Simulation summary

Crystal & Space group & Case & Method & N(E) within ~0.4 eV of E$_{F}$ [states/eV per atom] \\
\hline
Sn$_{2}$Rh & I4/mcm & Sn-site Re, sublattice concentration 1/16 & HISS & 0.337 \\